Formula  Symmetry  Method  E_f [eV per atom]
Ni2CoS6  P21/c  DFT (r2SCAN)  -0.4